Simulation summary

An I atom (bonded to Si) of intact adsorbed SiH2I2 on β-Si3N4 (0001) facet functionalized with NH2 at 6.0/nm² and NH at 6.0/nm² (coverage 0.67 per nm²) was studied in HSE06 ΔSCF on r2SCAN+rVV10 geometries (remark: its lab check passed, but had no case like this), where its core-level I 3d5/2 binding energy (from the vacuum level of the adsorbate-free surface, calibrated to one measured line) equals 623.92 eV.
Within RPBE ΔSCF on r2SCAN+rVV10 geometries, an I atom (bonded to Ti) of intact adsorbed TiI4 on Ru(0001) slab with an ordered (2×2) overlayer of O adatoms in threefold hcp positions (¼ monolayer) (coverage 0.99 per nm²) (remark: its lab check passed, but had no case like this; partly dissociated, with a bond stretched by over 18%; at best metastable, as a reacted form is lower; a bond of the surface opens) is found to have a core-level I 3d5/2 binding energy (from the Fermi level, calibrated to one measured line) of 618.87 eV.